Calculated properties

Crystal, Space group, Case, Theory, Remark, Result
TiAl3, I4/mmm, "dissolved Pt, rich limits set by the pure elements or spontaneous vacancies, ignoring other compounds", r2SCAN, this method missed its lab check; this route is in doubt, "Q (V_Al mechanism, equilibrium, Ti-rich, from the most stable site) 3.14 eV; equilibrium activation energy for diffusion by the Al vacancy mechanism, relative to its most stable site (Al-rich limit) 4.42 eV"
Al₃Sc, Pm3̄m, "dissolved Mn, rich limits set by the pure elements or spontaneous vacancies, ignoring other compounds", r2SCAN, this method missed its lab check, "equilibrium activation energy for diffusion by the Al vacancy mechanism, relative to its most stable site (Al-rich limit) 3.23 eV; Q (V_Al mechanism, equilibrium, Sc-rich, from the most stable site) 2.06 eV"